Within HSE06 on r2SCAN geometries, an O atom (bonded to 2 In and 2 Zn; 3.34 Å from the defect) at interstitial H (charge +1; as a hydroxyl; nearest metals Zn at 2.2 Å, Zn at 2.4 Å, Zn at 2.5 Å, Zn at 2.6 Å and Zn at 3.0 Å) in amorphous In-Zn oxide (In:Zn = 1:5) (remark: such values missed their lab check; a learned potential made the glass; includes a lasting rearrangement of the glass) is found to have a C_Q(¹⁷O) of -2.48 MHz.
An O atom (bonded to 3 In and 1 Ga; to 3 In without the defect; 3.83 Å from the defect) at interstitial H (charge -1; as a hydroxyl; nearest metals In at 2.5 Å, In at 2.7 Å, In at 2.8 Å, In at 3.2 Å and In at 3.3 Å) in amorphous In-Ga-Zn-O (In:Ga:Zn = 4:1:1) was studied in DFT-r2SCAN (remark: such values missed their lab check; a learned potential made the glass; metals trap two of the electrons, and in HSE06 such forms are almost never as stable as charge +1; includes a lasting rearrangement of the glass), where its C_Q(¹⁷O) equals 2.86 MHz and its asymmetry parameter η of the electric field gradient tensor equals 0.54.
An O atom (bonded to 1 In, 1 Ga and 2 Zn; 2.80 Å from the defect) at an O vacancy with one H 2.2 Å away (charge -1; as H on metal; the missing O was bonded to 1 In, 1 Ga and 2 Zn; the metals nearest to the vacant site are Ga at 1.7 Å, Zn at 1.8 Å, Zn at 2.3 Å, In at 2.4 Å and Zn at 2.9 Å) in amorphous InGaZnO<sub>4</sub> quenched at 3 K/ps was studied in DFT-r2SCAN (remark: such values missed their lab check; a learned potential made the glass; metals trap two of the electrons, and in HSE06 such forms are almost never as stable as charge +1), where its C_Q(¹⁷O) equals 2.21 MHz and its asymmetry parameter η of the electric field gradient tensor equals 0.82.
Within DFT-r2SCAN, an O atom (bonded to 2 In and 2 Zn; 3.46 Å from the defect) at an O vacancy (charge +2; the missing O was bonded to 2 In and 2 Zn; nearest metals Zn at 1.7 Å, In at 2.2 Å, In at 2.3 Å, Zn at 2.9 Å and Zn at 3.2 Å) in a-InZnO (In:Zn = 1:2) (remark: such values missed their lab check; a learned potential made the glass) is found to have a C_Q(¹⁷O) of -2.78 MHz and an asymmetry parameter η of the electric field gradient tensor of 0.21.